{"compound": "substrate-free ZrO2 film with a thickness of 6 cation layers, cut parallel to the (001) plane of the polar Pca21 crystal", "system": "polar axis c, 1×2 cell, with 2 × (OH⁻ added on the positive face and H⁺ added on the negative face), doped with 1 Al for Zr and 1 interstitial H per 53 Å² cell, dopants in the outermost cation layer at the polarization's positive face", "method": "PBEsol on r2SCAN+rVV10 geometries", "remark": "the same calculation in r2SCAN+rVV10 missed its lab check", "segregation energy from the film's middle (negative if favorable) [eV per Al]": -1.229}
{"compound": "a free-standing (-111) film of 6 cation layers cut from monoclinic (P21/c) HfO2", "system": "bare, doped with 2 Al for Hf and 1 O vacancy per 44 Å² cell, dopants in the outermost cation layer", "method": "LDA on r2SCAN+rVV10 geometries", "remark": "the same calculation in r2SCAN+rVV10 missed its lab check", "segregation energy from the film's middle (negative if favorable) [eV per Al]": -0.643}